Calculated properties

| Crystal | Space group | Case | Theory | Remark | E_surf [J/m2] |
|---|---|---|---|---|---|
| Ca₂O₂Cl₃ | C2/m | (010) surface, t_film = 8.0 Å | DFT-HSE06 | doubtful: it includes the strain energy of another functional's geometry | 0.34 |
| MgLa₃Al₂ | P4/mmm | (110) surface, t_film = 10.6 Å | WC | doubtful: it includes the strain energy of another functional's geometry | 1.03 |
| TiTa₂ | I4/mmm | (110) surface, t_film = 7.0 Å | DFT-PBEsol | - | 2.34 |
| CaLa2Ni4Ga2 | C2/m | (001) surface, 8.0 Å film | MS-B86bl | doubtful: it includes the strain energy of another functional's geometry | 1.01 |